First-principles data

orthorhombic YTaN2O (Ima2) was studied in DFT (r2SCAN), where its formation energy from the elements equals -2.18 eV atom⁻¹.
monoclinic ScBiSe3 (P2_1/m) was studied in PET-OMAD-S (machine-learned potential), where its formation energy from the elements equals -1.02 eV atom⁻¹.
orthorhombic BiSbO3 (Pna2_1) was studied in DFT-PBEsol, where its formation energy from the elements equals -1.29 eV atom⁻¹.
Within DFT (LDA), orthorhombic VW2MoSi8 (Pmmm) (remark: doubtful: it includes the strain energy of another functional's geometry) is found to have a formation energy from the elements of -0.48 eV atom⁻¹.
Within optB88-vdW, trigonal CaZn3SSe3 (P3m1) is found to have a formation energy from the elements of -1.01 eV atom⁻¹.
orthorhombic SrCuInS3 (Cmcm) was studied in hybrid DFT (HSE06), where its formation energy from the elements equals -1.11 eV atom⁻¹.
Within rVV10, rhombohedral Sc2HfN2 (R-3m) is found to have a formation energy from the elements of -1.54 eV atom⁻¹.
Within SevenNet-l3i5 (machine-learned potential), MgGe2Zn2O5 (R3m) is found to have a formation energy from the elements of -1.33 eV atom⁻¹.
Within hybrid DFT (HSE06), cubic W3Mo (Pm-3n) (remark: doubtful: it includes the strain energy of another functional's geometry) is found to have a formation energy from the elements of 0.15 eV atom⁻¹.
Within DFT-PBEsol, B5PAs2Sb2 (Imm2) is found to have a formation energy from the elements of 0.10 eV atom⁻¹.
Within DFT (LDA), tetragonal Zr2AgAl2 (P4/mbm) (remark: doubtful: it includes the strain energy of another functional's geometry) is found to have a formation energy from the elements of -0.40 eV atom⁻¹.
Within DFT (LDA), cubic Na2OsZnC6N6 (Fm-3m) is found to have a formation energy from the elements of 0.02 eV atom⁻¹.
Within r2SCAN+D3(BJ), trigonal RbScGeBr6 (P312) is found to have a formation energy from the elements of -1.70 eV atom⁻¹.
tetragonal Ag2SiSn (P4/mmm) was studied in DFT-PBEsol, where its formation energy from the elements equals 0.21 eV atom⁻¹.
Within DFT-PBEsol, tetragonal NiAlGe (P4/nmm) is found to have a formation energy from the elements of -0.39 eV atom⁻¹.
rhombohedral Sc2CuZn3 (R-3m) was studied in PET-OMat-S (machine-learned potential), where its formation energy from the elements equals -0.33 eV atom⁻¹.
Within hybrid DFT (HSE06), tetragonal Hf5TiSn2 (I4/mmm) is found to have a formation energy from the elements of -0.24 eV atom⁻¹.
orthorhombic GaInPSb (I2_12_12_1) was studied in r2SCAN+SOC, where its formation energy from the elements equals -0.27 eV atom⁻¹.
Within r2SCAN+rVV10, rhombohedral HgGeF6 (R-3) is found to have a formation energy from the elements of -2.31 eV atom⁻¹.
Pt8NiAu (P4/m) was studied in DFT (r2SCAN), where its formation energy from the elements equals -0.01 eV atom⁻¹.
Within r2SCAN+rVV10, MoSnS4 (I-4) (remark: doubtful: it includes the strain energy of another functional's geometry) is found to have a formation energy from the elements of -0.43 eV atom⁻¹.
monoclinic ZnMoS4 (P2/c) was studied in DFT (LDA) (remark: doubtful: it includes the strain energy of another functional's geometry), where its formation energy from the elements equals -0.47 eV atom⁻¹.
Within hybrid DFT (HSE06), ScTaIr2 (Pm) is found to have a formation energy from the elements of -0.88 eV atom⁻¹.
Within r2SCAN+rVV10, I-Cu2WS4 is found to have a formation energy from the elements of -0.59 eV atom⁻¹.